compound, symmetry, case, method, remark, result
RbNa₄I₅, "C2/m, #12", "V_I× (next to 4 Na and 2 Rb), 30-atom cell", DFT-r2SCAN, -, cell spin magnetic moment 1 μB; maximum spin magnetic moment on a single atom 0.037 μB
KHS, "Cmcm, #63", "As_S, 1 in 8", BEEF-vdW, -, cell spin magnetic moment 1 μB; maximum spin magnetic moment on a single atom 0.366 μB
CsLi₂YBr₆, "P1, #1", "V_Br× (site 6 of 6), 30-atom cell", DFT (LDA), -, cell spin magnetic moment 1 μB; maximum spin magnetic moment on a single atom 0.442 μB
Na2InBiI6, R3, "Hf substituting for Bi, 1 in 4", DFT (LDA), -, cell spin magnetic moment 1.004 μB; maximum spin magnetic moment on a single atom 0.407 μB
chalcopyrite CdSiAs2, I-42d, "Zr substituting for Cd, 1 in 8", vdW-DF2, "doubtful: the moment doesn't fit the electron count, so bands are partly filled on this k-mesh", cell spin magnetic moment 1.774 μB; maximum spin magnetic moment on a single atom 0.744 μB
cubic double perovskite Sr₂AlTaO₆, -, "In_Sr, 25% In", DFT-PBEsol, doubtful, cell spin magnetic moment 0.309 μB; maximum spin magnetic moment on a single atom 0.097 μB
BeAg2SiSe4, I-4, "Co substituting for Ag (site 1 of 2), 1 in 10", r²SCAN+rVV10, -, cell spin magnetic moment 2 μB; maximum spin magnetic moment on a single atom 1.901 μB
ZnIn₂S₂Se₂, "P1, #1", "As_S (site 2 of 2), 1 in 10", TM, -, cell spin magnetic moment 1 μB; maximum spin magnetic moment on a single atom 0.334 μB
LiMoS₂, "P-1, #2", "N_S (site 3 of 4), 1 in 24", r²SCAN+rVV10, -, cell spin magnetic moment 1 μB; maximum spin magnetic moment on a single atom 0.811 μB
CsTlBr2, R-3m, "neutral Cs vacancy, 28-atom cell", DSH, -, cell spin magnetic moment 1 μB; maximum spin magnetic moment on a single atom 0.083 μB
MgInGaO₄, "Imma, #74", "V_In×, 28-atom cell", PBEsol+SOC, -, cell spin magnetic moment 2.999 μB; maximum spin magnetic moment on a single atom 0.523 μB; maximum on-site orbital magnetic moment (absolute value) 0.003 μB
CdHgSSe, Cm, "Bi substituting for S (site 1 of 4), 1 in 8", DFT-PBEsol, doubtful, cell spin magnetic moment 0.222 μB; maximum spin magnetic moment on a single atom 0.052 μB
MgV₂O₆, "C2/c, #15", "In_Mg, 1 in 4", PBEsol+U, -, cell spin magnetic moment 1 μB; maximum spin magnetic moment on a single atom 0.319 μB
cubic ZnO₂, -, "Zr_Zn, 1 in 16", r²SCAN+D3(BJ)-ATM, -, cell spin magnetic moment 2 μB; maximum spin magnetic moment on a single atom 0.178 μB
AlOCl, -, "V_Cl× in a sheet, 24-atom cell", MS2, -, cell spin magnetic moment 1 μB; maximum spin magnetic moment on a single atom 0.226 μB
Sn₃PtS₃Se₅, "P3m1, #156", "Bi_Pt, 1 in 4", optB86b-vdW, "doubtful: the moment doesn't fit the electron count, so bands are partly filled on this k-mesh", cell spin magnetic moment 0.682 μB; maximum spin magnetic moment on a single atom 0.060 μB
Ga₆AlN₇, "R3m, #160", "Si_N (site 1 of 7), 4.76% Si", SCAN, "doubtful: the moment doesn't fit the electron count, so bands are partly filled on this k-mesh", cell spin magnetic moment 0.750 μB; maximum spin magnetic moment on a single atom 0.143 μB
NiCu₄, "I4/mmm, #139", "V_Ni×, 25-atom cell", DFT-r2SCAN, "doubtful: the cells may be in different spin or electronic states, so their differences needn't come from the stated change", cell spin magnetic moment 1.006 μB
TlSn₂Br₅, "Fmmm, #69", "Cd_Tl, 1 in 4", DFT-r2SCAN, -, cell spin magnetic moment 1.001 μB; maximum spin magnetic moment on a single atom 0.341 μB
Ge₃N₄, "P31c, #159", "B_Ge (site 2 of 2), 1 in 12", DFT-r2SCAN, -, cell spin magnetic moment 1 μB; maximum spin magnetic moment on a single atom 0.279 μB
Eu₃B₂O₆, "R-3c, #167", "Be_B, 1 in 8", DFT-r2SCAN, -, cell spin magnetic moment 83 μB; maximum spin magnetic moment on a single atom 6.760 μB
ZrV₂SnSe₈, "P2/m, #10", "Ta_V (site 1 of 2), 1 in 4", HSE06+D3(BJ), -, cell spin magnetic moment 4.049 μB; maximum spin magnetic moment on a single atom 1.938 μB
SrCaO₂, "P4/mmm, #123", "F_O (next to 2 Ca and 4 Sr), 1 in 16", r²SCAN+D3(BJ)-ATM, "doubtful: the moment doesn't fit the electron count, so bands are partly filled on this k-mesh", cell spin magnetic moment 0.766 μB; maximum spin magnetic moment on a single atom 0.030 μB
RbAlPH, "P6₃mc, #186", "Sn_P, 1 in 18", DFT (LDA), -, cell spin magnetic moment 1 μB; maximum spin magnetic moment on a single atom 0.723 μB
Sn6SiO8, I-4m2, "Bi substituting for Sn, 1 in 12", DFT-PBEsol, "doubtful: the moment doesn't fit the electron count, so bands are partly filled on this k-mesh", cell spin magnetic moment 0.556 μB; maximum spin magnetic moment on a single atom 0.054 μB
2H-MoS₂, "P6₃/mmc, #194", "Cu_Mo, 25% Cu", r²SCAN+D3(BJ), doubtful, cell spin magnetic moment 0.128 μB; maximum spin magnetic moment on a single atom 0.037 μB
LiLa₂FeO₆, "R-3, #148", "Ru_Fe, 1 in 4", DFT-r2SCAN, not the ground state, cell spin magnetic moment 12 μB; maximum spin magnetic moment on a single atom 2.471 μB
SrBi₂Al₂O₇, "R32, #155", "Ge_Al, 1 in 8", DFT-r2SCAN, doubtful, cell spin magnetic moment 0.500 μB; maximum spin magnetic moment on a single atom 0.011 μB
Na₂ZnGeO₄, "Pc, #7", "V_Na× (site 2 of 2), 32-atom cell", DFT-r2SCAN, -, cell spin magnetic moment 1 μB; maximum spin magnetic moment on a single atom 0.125 μB
CsAg₃F₆, "P1, #1", "Hg_Ag (site 1 of 3), 1 in 9", DFT-r2SCAN, doubtful, cell spin magnetic moment 1 μB; maximum spin magnetic moment on a single atom 0.447 μB
Fe3Al, Fm-3m, "Zn substituting for Fe (next to 8 Fe), 1 in 24", DFT-r2SCAN, doubtful, cell spin magnetic moment 56.62 μB
MnAuSe₄, "P2/m, #10", "Cd_Mn, 12.5% Cd", DFT-HSE06, -, cell spin magnetic moment 25.44 μB; maximum spin magnetic moment on a single atom 3.794 μB